MACE-MPA-0 (machine-learned potential) run on ordered AlAs₀.₂₅P₀.₇₅ (space group P4̄3m, #215) finished: volume = 21.3 Å³/atom
LDA run on SnSSe (space group P6̄m2, #187) finished: volume = 21.8 Å³/atom
PET-MAD-S 1.6+D3(BJ) (machine-learned potential) run on MgSn₂Br₆ (space group P3̄1m, #162) finished: volume = 31.0 Å³/atom
PBE+U run on BaSrZrTiO6 (space group Pmmm) finished: volume = 13.9 Å³/atom